{"formula": "HfN", "sg": "Fm3̄m", "case": "vacancy-assisted Bi migration, substituting for N, as a complex with a vacant N site", "xc": "RPBE on r2SCAN geometries", "remark": "not checked against measurements", "solute–vacancy binding energy (positive = attractive) [eV]": 0.40}